interstitial O at the Σ5 (310)[001] symmetric tilt grain boundary in θ-CuAl2, number of solute atoms per unit GB area = 1.1 nm⁻²
functional: r²SCAN
remark: not checked against measurements; may include another fault beside the boundary
segregation energy from the same sort of site in bulk CuAl2 (negative if bound) at the most stable site: -0.18 eV

amorphous LaAlO3 network, reaction La-O + CH3OH → La-OCH3 + H-O of one molecule with one La-O bond, lanthanum–oxygen bond of 2.68 Å taken as representative, attacked lanthanum with 6 O neighbours, leaving oxygen bonded to 1 Al and 3 La at 92°, 100° and 141° to the bond, in the product
functional: r2SCAN+rVV10
remark: a learned potential made the glass; other bonds change too; the attacked bond doesn't fully break
atoms-in-molecules (AIM) charge on the La undergoing attack: 2.18 e
QTAIM charge of the leaving O atom: -1.48 e
Bader effective charge of the O atom originating from the molecule: -1.40 e
net atomic charge of the transferred H from Bader analysis: 0.62 e

H diffusion along the coincidence interface of Mo(110) with Si-terminated 3C-SiC(111), 6:5 coincidence cell, rotation angle 19.5°, SiC strained by 2.3% and 0.2%
functional: RPBE
remark: the same calculation in r2SCAN missed its lab check; an idealized interface
H interstitial migration barrier along [-111]: 0.46 eV
H interstitial migration barrier along [1-12]: 0.46 eV

hydroxylated wurtzite ZnO(0001) (5.6 bridging OH/nm²), O atom (in C2H7O3Sn; bonded to C and Sn, and to Zn of the surface) of the adsorbed product of the step O-Sn(OMe)3* + H2O → O-Sn(OH)(OMe)2* + MeOH (earlier: Sn(OMe)4 monomer binds at O-H and loses OMe as MeOH), adsorbate coverage of 0.92 per nm²
functional: r2SCAN ΔSCF on r2SCAN+rVV10 geometries
remark: its lab check passed, but had no case like this; the slab has an unscreened polarization field; the slab's own field lowers the top's lines by roughly 0.2 eV against the substrate's; the product may have lower forms
O 1s BE (vs. E_vac of the adsorbate-free surface, one-point calibration to experiment): 534.91 eV
XPS chemical shift of O 1s from the substrate component: 1.63 eV
initial-state contribution to the O 1s core-level shift relative to the substrate peak: 0.69 eV

reaction Ir(cod)(Cp)* + O* → Ir(cod)* + cyclo[CH(O)CHCHCHCH]* on Ir(211) precovered with 7.7 O per nm², 1.82 nm² cell, cod: 1,5-cyclooctadiene
functional: RPBE//rev-vdW-DF2
remark: the path may rise further; the barrier may be too low, as DFT didn't follow the whole path; only an estimate, as no saddle converged
activation barrier with respect to the separately adsorbed reactants: 1.28 eV

Zr(CH3CH(CH2)CH3)Br3* -> ZrBr3* + CH3CH(CH2)CH3* on D023-ZrAl3(110), Al terminated
functional: RPBE//rev-vdW-DF2
remark: this method puts whole depositions too far uphill
surface reaction energy ΔE, each adsorbate in its own cell: -0.04 eV

reaction Sc(CH3NCH2)* → Sc* + CH3NCH2* on Sc/Si-terminated ScSi(010) (axes c < a < b)
functional: rev-vdW-DF2
remark: this method puts whole depositions too far uphill
surface reaction energy ΔE, each adsorbate in its own cell: 1.58 eV

interstitial Si near the interface of SiO2 on Si(001) (model 3), depth 2.3 Å in amorphous SiO2 measured from interface 1, bonds to 2 O and 2 Si in the +2 charge state and to 3 Si in the -2 state
functional: HSE06
remark: one site in one model; its depth differs with its charge
total spin magnetization in charge state -1: 1 μB
d(Si–Si), shortest bond of the Si atom, q = -1: 2.294 Å
intrinsic atomic orbital (IAO) partial charge of Si in charge state -1: -0.24 e
maximum Hirshfeld spin moment on a single atom (Si), charge state -1: 0.42 μB

molybdenum vacancy near the interface of amorphous SiO2 on monolayer MoS2, 3.1 Å into the 2D MoS2 monolayer from interface 2, 6 S nearest neighbours
functional: HSE06+D3(BJ)
remark: one site in one model; this method missed its lab check
isotropic HFCC (95Mo) of the atom with the largest spin population, charge state +1: 16.2 MHz

rhombohedral Bi2Se3 (R-3m), H on Se's site, on the 6c site with 3 Bi neighbours at a mean 2.85 Å
functional: r2SCAN+rVV10
net atomic charge of H from Bader analysis, defect charge state +1: -0.37 e

nickel silicide NiSi2 (Fm-3m), ruthenium diffusion by exchange with a vacancy, on the Ni sublattice, in a pair with one Ni vacancy
functional: r²SCAN
Bader charge of Ru in the lowest-energy configuration: -1.33 e
magnetic moment of the ruthenium atom in the minimum-energy configuration: 0 μB
defect-induced volume change upon relaxation, lowest-energy state: -2.3 Å³
closest Ru-Si contact in the lowest-energy structure: 2.40 Å

V2AlC (P63/mmc), Mn migration by the vacancy mechanism, on Al's site, paired with a vacancy of Al
functional: r²SCAN
remark: this method missed its lab check
diffusion activation energy at constant vacancy concentration: 1.04 eV

second transition state in the aqueous cleavage of the Si-N bond of Si(NH2)(OH)2-NHSiH3 (a cluster model of silicon nitride) by F⁻ with NH4⁺, 3 further explicit waters, etchant at 1 mol/L, its parts already together, associative path; at this point: H transfer
functional: ωB97M-V/SMD//B3LYP-D4
Wiberg bond index of the Si–N bond to the leaving group: 0.52
IAO partial charge of the central Si: 1.83 e
q_IAO(leaving N): -1.07 e

hydroxylated (101) face of α-cristobalite (SiO2) bearing 4.9 Q³ silanols per nm², etch step (*NH)SiF(CH3)2 + HF(g) → *NH2 + SiF2(CH3)2(g) (HF breaking the last Si-N back bond), lateral cell size: 1.63 nm²
functional: rev-vdW-DF2//r2SCAN+rVV10
remark: r2SCAN+rVV10 missed its lab check on barriers
E_act (adsorbed reactants → TS): 0.52 eV
TS energy relative to isolated reactants: 0.15 eV
transition-state energy relative to the adsorbed products: 1.15 eV

TaN(100) slab (cubic polymorph), initially bare, with F surface coverage of 15.6 atoms per square nanometre, removal of one surface atom as NF3(g), in-plane supercell area: 0.77 nm2
functional: rev-vdW-DF2//r2SCAN+rVV10
remark: not checked against measurements; a rebuilt layer, which a real surface needn't reach; an upper bound; its electronic state is in doubt; r2SCAN+rVV10's magnetism here may be an artefact; the slab may be too thin; the starting surface has a lower form
energy required for removal at the least strongly held site found, any ligands being taken from the surface: 15.14 eV

baddeleyite-type HfO2, Zr_Hf–S_O center, charge -1, spin 1/2, on the O site with 3 Hf at a mean 2.08 Å, about C1 symmetry, nucleus: S with 3 Hf at 2.37 to 3.06 Å, 1 Zr at 2.40 Å and 2 O at 2.68 to 2.70 Å, part of the defect, 2.4 Å from the atom with the most spin
functional: PBEsol on HSE06 geometries
remark: the isotropic part lacks core polarization
isotropic component of the sulfur-33 hyperfine interaction: -3.62 MHz
anisotropic ³³S hyperfine parameter b (A∥ = a + 2b): 0.48 MHz

clean 2×1-reconstructed Ge(001) surface, band of the antisymmetric As-H stretch of AsH2 bonded to Ge (one mode per cell) at the reacting site after the step AsH3(g) → AsH2* + H* (at the two atoms of one dimer (bare Ge and bare Ge)), slab model with a cell area of 2.6 nm²
functional: PBEsol
remark: not checked against measurements; the product may have lower forms
IR intensity per cell with the field normal to the surface: 3.5 km/mol

β-phase Ga2O3 (C2/m) doped on Ga sites to Ta/(Ta + Ga) = 2.5 at.% (9.5×10²⁰ Ta atoms/cm³), r2SCAN cell dimensions of the dopant-free crystal, periodic neutral dopants on 6-coordinate sites with O ligands, local point group m, spin-orbit effects excluded
functional: TASK on r2SCAN geometries
remark: not checked against measurements
doping-induced shift of the lowest majority-spin CBM sublevel: -0.468 eV
lowest majority-spin CBM sublevel spectral weight: 7 %
shift ΔE of the second-lowest CBM-derived majority-spin level upon doping: 0.013 eV
spectral weight of level 2 (second-lowest in energy) of the split conduction band edge, majority spin: 92 %

dissociation of adsorbed MoO2Cl2 into adsorbed MoOCl2 and O on the H-covered, Si-terminated Mo3Si(110) surface (14.8 H nm⁻²), periodic surface cell of 1.35 square nanometres
functional: rev-vdW-DF2
remark: this method missed its lab check on clean surfaces' barriers; the layer rearranges into a higher form than its reference, and a lower one may exist; an adsorbed state may be short-lived; a lower path, on which other bonds change too, may exist
intrinsic activation energy of the surface step, from the adsorbed reactant: 0.95 eV

fivefold site of GaF3(01-12), reaction Ga* + 3 F* + 2 NMe3(g) → Ga vacancy + GaF3(NMe3)2(g) at a top Ga atom (originally bonded to 5 F), in-plane supercell area: 2.01 nm2
functional: r2SCAN+rVV10
remark: not checked against measurements
ΔE_rxn per atom removed (overall reaction): 1.56 eV

NH2/H-terminated Si(100)-(2×1) (one of each per dimer, all NH2 on the same side of the dimer row), band of the rock of CH3 bonded to C (mixed with the rock of CH2 bonded to C and N; the lower in wavenumber of 2 such; 2 modes per cell) at the reacting site after the step N-H* + Hf(NEtMe)4 → N-Hf(NEtMe)3* + HNEtMe, slab model with a cell area of 1.2 nm²
functional: PBEsol
remark: the product may have lower forms
mean harmonic wavenumber weighted by IR intensity: 755 1/cm

amorphous form of Ga2O3, Ga atom (bonded to 4 O and 1 H; to 4 O without the defect; 1.70 Å from the defect) at an O vacancy holding one H (charge +1; as H on metal; the missing O was bonded to 3 Ga; nearest metals Ga at 1.7 Å, Ga at 2.1 Å, Ga at 2.3 Å, Ga at 3.3 Å and Ga at 3.3 Å)
functional: r²SCAN
remark: not checked against measurements; a learned potential made the glass; without the cell's charged background, about 0.2 eV higher per unit of positive charge; with the core hole its sign may differ
Ga 1s BE shift (initial state only) vs. mean Ga BE of the defect-free film: 0.13 eV
Ga 1s BE shift (initial state only, same atom, defective minus pristine): -0.13 eV

amorphous ternary oxide containing indium and zinc in a mole ratio of 5 to 1, O atom (neighbours In at 2.10 Å (which has 5 O), In at 2.13 Å (6 O), Zn at 2.14 Å (5 O), In at 2.18 Å (5 O)), non-defective cell, melt-quench realization 7
functional: HSE06 ΔSCF on r2SCAN geometries
remark: not checked against measurements; a learned potential made the glass
O 1s BE shift vs. mean O BE of the defect-free film: -0.45 eV

zinc indium gallium oxide ZnInGaO4 (R3m), Gd_Zn center, modeled as ordered, charge state q = +1
functional: HSE06 (partly with r2SCAN force constants) + T-matrix
remark: not checked against measurements; the defect's scattering is probably a little low; a charged defect's resonance can depend on the cell's size; the real, disordered material conducts heat much less well
lowest phonon resonance frequency (sharp or broad resonance) in the scattering phase shifts: 2.3 THz